First-principles data

compound & symmetry & case & functional & remark & result \\
\hline
Ni2CuAl4 & C2/m & - & HSEsol & - & calculated band gap 0.00 eV \\
Ag3Ni & P4/mmm & - & MS-B86bl & - & calculated band gap 0.00 eV \\
LuHfTi2N4 & P2/m & - & r2SCAN & - & calculated density 9.622 g cm⁻³; average nearest-neighbour interatomic distance 2.184 Å; cell length a 5.412 Å; unit-cell parameter b 3.137 Å; c-axis lattice parameter 5.447 Å; angle β between the conventional lattice vectors a and c 109.5 deg \\
Y2CN2O2 & P63/mmc & - & r2SCAN & - & Hill-averaged shear modulus G_H 27.35 GPa; Hill Young's modulus E_H 76.70 GPa; c11 194.6 GPa; c12 93.51 GPa; c13 88.59 GPa \\
ordered Hf0.75Ti0.25P & P-6m2 & - & r2SCAN & - & average volume per atom 17.3 A^3/atom \\
Ta4Pd3Au & Pm & +1% biaxial strain in the (100) plane, other dimensions held & r2SCAN+SOC & - & calculated band gap 0.00 eV \\
ordered GaTe0.5Se0.5 & P63mc & +0.8% biaxial strain in the (0001) plane & rev-vdW-DF2 & - & E_strain 0.824 meV atom⁻¹; mean biaxial stress (tension positive) 0.685 GPa \\
C8H6BrN3O2 & P-1 & - & r2SCAN+D3(BJ) & without LO-TO splitting & highest-frequency Γ mode without LO–TO splitting 3195 cm-1 \\
MnFeCo3Ni3 & Cccm & -1% biaxial strain in the (001) plane & MACE-MPA-0 (machine-learned potential) & - & E_strain 1.758 meV atom⁻¹; mean biaxial stress (tension positive) -2.579 GPa \\
Mg2PbZnTe4 & Pm & +1.5% uniaxial strain along [100], other dimensions held & TPSSh & - & calculated band gap 1.24 eV \\
CdAl2Te4 & P-42m & - & mBEEF & doubtful & hole effective mass m_h* harmonically averaged over directions 0.699 m0 \\
Cu2CdSiS4 & I-42m & - & PBEsol & - & electron band mass 0.17 m0 \\
UFe4Al & F-43m & - & MACE-MPA-0 (machine-learned potential) & - & Hill-averaged shear modulus G_H 20.03 GPa; Hill Young's modulus E_H 57.25 GPa; c11 141.2 GPa; c12 131.5 GPa; c44 46.09 GPa; VRH Poisson's ratio 0.429 \\
YNiGeSi & Cmcm & - & PET-OMat-S (machine-learned potential) & - & Hill-averaged shear modulus G_H 53.73 GPa; Hill Young's modulus E_H 138.2 GPa; VRH Poisson's ratio 0.286; speed of sound (longitudinal, polycrystalline) 5.439 km/s; polycrystalline transverse sound velocity 2.976 km/s; elastic-constant Debye temperature T_D 384.3 K \\
Y5ScNi2Zn4 & C2/m & +3% biaxial strain in the (001) plane & optB88-vdW & - & mean density of states in a window of roughly ±0.4 eV centred on E_F 0.761 states/eV per atom \\
Pd3ZnO6 & Cmmm & -1.5% uniaxial strain along [010] & PBEsol+DMFT & - & max. long-lived d moment (PM state) 0.024 Bohr magnetons; maximum instantaneous local moment of a d shell 0.879 Bohr magnetons \\
Pb4Sn4SeTe7 & R3m & - & MACE-MPA-0 (machine-learned potential) & - & ΔE_f -0.38 eV atom⁻¹ \\
potassium hexafluoroantimonate(V) (KSbF6) & Fm-3m & - & PBEsol & - & static k value 3.2 \\
RhCo3Ag3Cu & P-4m2 & - & PBEsol & - & calculated density 10.39 g cm⁻³; average nearest-neighbour interatomic distance 2.590 Å; cell length a 3.830 Å; c-axis lattice parameter 7.265 Å; average nearest-neighbor distance at the 12-coordinate Rh site 2.722 Å \\
MnCo7 & Fm-3m & +1% biaxial strain in the (110) plane & MEAM (force field) & - & average volume per atom 11.2 A^3/atom \\
BaHfAsPO8 & Cm & +2.4% biaxial strain in the (100) plane & r2SCAN & doubtful & hole effective mass m_h* harmonically averaged over directions 2.973 m0 \\
In3Te4 & R-3m & - & r2SCAN+D3(BJ) & - & mean density of states in a window of roughly ±0.2 eV centred on E_F 0.192 states/eV per atom \\
Sc3In3TiSe8 & R-3m & - & r2SCAN & - & K_0 38 GPa \\
LiTiCoSn & F-43m & on the lattice of LiTiRhSn & r2SCAN & - & maximum atom-resolved spin moment 0.745 Bohr magnetons; VRH Poisson's ratio 0.134; speed of sound (longitudinal, polycrystalline) 4.425 km/s; polycrystalline transverse sound velocity 2.877 km/s; elastic-constant Debye temperature T_D 377.3 K \\